Formula	System	Theory	Remark	Intrinsic-atomic-orbital (IAO) charge of Si (ground state) [e]
structural model 3 of SiO₂ on (001)-oriented Si	Si atom (bonded to 3 O at 1.63 to 1.64 Å and 1 Si at 2.32 Å; bonded to the added O; 0.3 Å into the Si from the interface) at a regular Si-Si bond with added O (charge 0; 1.5 Å into the Si from the interface) in a stack	DFT-HSE06	one small model of the interface	1.44
ZrO2/SiO2 on Si(001)	Si atom (bonded to 1 O at 1.64 Å and 2 Si at 2.33 to 2.34 Å; 0.0 Å from the defect's centre; 0.5 Å into the Si from the Si/SiO2 interface at the channel's lower face) at a Si dangling bond (backed by two Si and one O) (charge 0; spin moment 1 μB; 0.5 Å into the Si from the Si/SiO2 interface at the channel's lower face) in a stack	DFT-HSE06	one small model of the interface	0.53